DFT results

IrMg₂ in #139 by r2SCAN → mass density 8.07 g/cc, ΔE vs. competing phases 16 meV per atom, cohesive energy per atom 3.87 eV per atom, DOS at the Fermi level 0.29 per eV per atom
Hg₂SiO₄ in #62 by HSE06 → HSE06 Fermi surface complexity factor for electrons 1, smallest principal electron effective mass (HSE06) 0.24 m₀, effective mass m* of electrons along the axis of largest mass from the HSE06 hybrid functional 0.37 m₀, smallest HSE06-calculated vertical energy difference between the electron band and the next band near the CB edge 1.47 eV, assured Fermi surface complexity factor for electrons from HSE06 1, assured HSE06 electron DOS effective mass 0.30 m₀